Computed values

α-quartz SiO2 (P3221), interstitial F next to interstitial F, charge -1, spin 1/2, about C1 symmetry, nucleus: O with 2 Si at 1.66 to 1.85 Å, with the most spin by HSE06 (remark: this charge is never the stable one; HSE06, which gave the structure, may spread the hole too far) → principal ¹⁷O hyperfine value (smallest in size) 36.7 MHz, principal ¹⁷O hyperfine value (middle in size) 37.1 MHz, principal ¹⁷O hyperfine value (largest in size) -239 MHz, core-polarization part of the isotropic ¹⁷O hyperfine coupling 77.1 MHz